According to transition-state theory on RPBE//r²SCAN+rVV10, the reaction Si2H5* → SiH* + SiH4(g) (elimination from an adsorbed fragment; the group's SiH3 leaves with one of its own H atoms) at the two atoms of one dimer (Si-Si2H5 and Si-H) on otherwise H-saturated Si(001)(2×1) (2.36 nm² cell) (remark: not checked against measurements; the products lie above the transition state) has a log k (base 10, s⁻¹), 400 °C of -1.0, a log k (base 10, s⁻¹), 600 °C of 2.3, a log k (base 10, s⁻¹), 800 °C of 4.4 and a log k (base 10, s⁻¹), 1000 °C of 5.8.